First-principles data

Task: estimate the r2SCAN+rVV10 result for SrCaSn2Te4 (P2/m).
Answer: m* of holes at 5° from the a-axis 0.29 m_0, b-axis hole effective mass 0.31 m_0 and m* of holes at 5° from the normal to (001) 0.39 m_0